Within r2SCAN+rVV10, the band of the antisymmetric N-H stretch of weakly hydrogen-bonded NH2 bonded to Si (one mode per cell) at the reacting site after the step N-H* + SiMe3(NMe2) → N-SiMe3* + HNMe2 on Si(100)-(2×1), with one NH2 and one H on each dimer, and every NH2 on the same side of the row (1.2 nm² cell) (remark: not checked against measurements; this method's intensities are noisy on Si and Ge, and weak ones by twofold or more; the product may have lower forms) is found to have a surface-normal component of the infrared intensity per cell of 6.3 km/mol.